Simulation summary

| crystal | symmetry | case | experiment | theory | result |
|---|---|---|---|---|---|
| CaIn2O4 | Fd-3m | -3.6% biaxial strain in the (001) plane, other dimensions held | unstrained CaIn2O4 (Pnma): band gap = 3.2 eV (powder, approximate, RuO2-loaded photocatalyst) | HSE06 | computed VBM–CBM gap 3.95 eV |
| Hf2VSi2Ge | Cmmm, orthorhombic | - | - | HSE06 | density of states within about 0.2 eV of the Fermi energy 0.411 states/eV per atom |
| PrIrPt | Imma, orthorhombic | uniaxially strained by -1% along [100] | - | HSE06 | density of states within about 0.2 eV of the Fermi energy 0.542 states/eV per atom; near-EF spin polarization 2.20 %; largest atomic spin magnetic moment 2.032 Bohr magnetons |
| Au6Sn2BiSb3 | Amm2, orthorhombic | - | - | PBEsol | volume 23.0 Å^3/atom |